DFT results

PET-OMAD-S (machine-learned potential) gives Na8SeO3 (Pm-3m, No. 221) a mean atomic volume of 17.0 Å^3/atom.
HSE06 predicts that Al5N3As2 (Cm, No. 8) has a mean atomic volume of 14.3 Å^3/atom.
rVV10 predicts that zirconium diselenide (R-3m, No. 166) has a mean atomic volume of 26.8 Å^3/atom.
PET-MAD-S 1.6 (machine-learned potential) gives MgAg2TiSe4 (I-4, No. 82) a formation energy of -0.85 eV per atom.